Simulation summary

Within PBE, La7Rh3 (P63mc) is found to have a calculated band gap of 0.00 eV. Measurements on it find a band gap of 0 eV (D10_2, a metal, no gap).

VTiHf2O8 (Cm, #8) (+1.2% equibiaxial strain in (001)) was studied in MACE-MPA-0+D3(BJ) (machine-learned potential), where its volume equals 13.6 Å³ per atom.